{"formula": "Ag2Ga2SSe3", "sg": "#5", "case": "under biaxial strain of +1.6% in the (001) plane", "xc": "DFT-LDA", "softest optical mode frequency at q = 0 (negative if unstable) [cm-1]": 38.19}
{"formula": "LiSrN", "sg": "P42/mmc", "xc": "DFT-LDA", "computed E_g (direct) [eV]": 0.951}